First-principles data

t-LaVO4, O_{i} defect by r2SCAN with HSE06 band edges => spectral width of the emission at T = 300 K (h⁺ capture, initial q = -2) 0.72 eV
zircon-type LuVO4 (space group I41/amd), Mg on Lu's site by r2SCAN with HSE06 band edges (remark: further charges may be stable) => FWHM at 300 K of the luminescence from electron capture by a centre of charge 0 0.56 eV
Ba2TiS4 (space group P2_1/m), F_{S} defect, site 4f at -0.01 0.01 0.72 by r2SCAN+rVV10 with HSE06 band edges (remark: further charges may be stable) => spectral width of the emission at T = 300 K (h⁺ capture, initial q = 0) 0.46 eV
SiSe2 (space group I-42d), Se_{i} defect by r2SCAN+rVV10 with HSE06 band edges (remark: further charges may be stable) => FWHM at 300 K of the luminescence from electron capture by a centre of charge +1 0.30 eV
ordered In0.25Al0.75As (space group P-43m), vanadium dopant on an indium site by hybrid DFT (HSE06) => spectral width of the emission at T = 300 K (h⁺ capture, initial q = -1) 0.24 eV
YAl3N4 (space group Cm), Mg_{Y} defect by hybrid DFT (HSE06) => FWHM at 300 K of the luminescence from electron capture by a centre of charge 0 0.60 eV
6H-ZnS, S_{Zn} defect, site 2a at 0 0 0 by hybrid DFT (HSE06) => spectral width of the emission at T = 300 K (h⁺ capture, initial q = -1) 0.58 eV
La3YO6 (space group R-3), V_{La} defect by r2SCAN with HSE06 band edges => FWHM at 300 K of the luminescence from electron capture by a centre of charge -2 0.65 eV